{"formula": "an extra Ir atom in amorphous SiOₓ with x = 1.5", "case": "mean over cells' lowest sites", "xc": "HSE06 on r²SCAN geometries", "remark": "not checked against measurements; the glass is a bond-switching model", "transition level above valence band (+1/0) [eV]": 1.54, "transition level above valence band (0/-1) [eV]": 2.09}
{"formula": "β-Ga2O3", "sg": "C2/m", "case": "C on O's site next to Sn on Ga's site, in its lowest form at each charge", "xc": "r2SCAN", "remark": "its two charges lie on unlike sites or axes; not checked against measurements", "transition level above valence band (+1/-1) [eV]": 2.27, "pressure coefficient of the transition level's height above the valence band (+1/-1) [meV/GPa]": 16, "pressure coefficient of the transition level's depth below the conduction band (+1/-1) [meV/GPa]": 29}